| Crystal | Symmetry | Case | Functional | Computed band-gap energy [eV] |
|---|---|---|---|---|
| FeNiCdPb | P4mm | - | DFT (PBEsol) | 0.00 |
| ordered Sc<sub>0.5</sub>In<sub>0.5</sub>N | P3m1 | - | GW (G0W0 from PBEsol) | 2.24 |
| SnTiSi<sub>2</sub>O<sub>8</sub> | Pmmm | - | mBJ | 2.38 |
| GeSi3O8 | Immm | +1.5% biaxial strain in the (010) plane | DFT (PBEsol) | 3.36 |
| CuC5N3H4S | P21 | - | hybrid DFT (HSE06) | 2.55 |
| ScGeBi3Te7 | P3m1 | - | r2SCAN+rVV10 | 0.98 |
| Zr<sub>4</sub>Mo<sub>5</sub>Fe<sub>3</sub> | C2/m | -1% [010] uniaxial strain | DFT (PBE) | 0.00 |
| AgAl | Cmmm | - | LAK | 0.00 |